DFT results

According to detailed balance with unit sticking on r2SCAN+rVV10//rev-vdW-DF2, Al(N(CH3)2)Cl2 adsorbed on Al/Cu-terminated θ-CuAl2(101) (remark: the same calculation in rev-vdW-DF2 missed its lab check on binding energies) has a log10 of the desorption rate constant in s⁻¹ at 200 °C of -7.1, a log10 of the desorption rate constant in s⁻¹ at 300 °C of -2.8 and a log10 of the desorption rate constant in s⁻¹ at 400 °C of 0.2.
According to detailed balance with unit sticking on r2SCAN+rVV10//rev-vdW-DF2, Al(C2H5)3 on Al-terminated D0₂₃-ZrAl3(110) (remark: the same calculation in rev-vdW-DF2 missed its lab check on binding energies; some starts fell apart, so it may be short-lived) has a log10 of the desorption rate constant in s⁻¹ at 200 °C of 3.1, a log10 of the desorption rate constant in s⁻¹ at 300 °C of 5.8 and a log10 of the desorption rate constant in s⁻¹ at 400 °C of 7.7.
According to detailed balance with unit sticking on optB88-vdW//rev-vdW-DF2, IrO2_ads on iridium (100) (remark: the same calculation in rev-vdW-DF2 missed its lab check on binding energies) has a log10 of the desorption rate constant in s⁻¹ at 200 °C of -33.4, a log10 of the desorption rate constant in s⁻¹ at 300 °C of -24.4 and a log10 of the desorption rate constant in s⁻¹ at 400 °C of -18.2.
At the detailed balance with unit sticking on optB88-vdW//rev-vdW-DF2 level, CH3I_ads on platinum (111) (remark: the same calculation in rev-vdW-DF2 missed its lab check on binding energies) shows a log10 of the desorption rate constant in s⁻¹ at 200 °C of 4.6, a log10 of the desorption rate constant in s⁻¹ at 300 °C of 6.4 and a log10 of the desorption rate constant in s⁻¹ at 400 °C of 7.6.